{"formula": "Sc6B", "sg": "No. 162", "xc": "r2SCAN", "total magnetic moment per atom [Bohr magnetons per atom]": 0.00}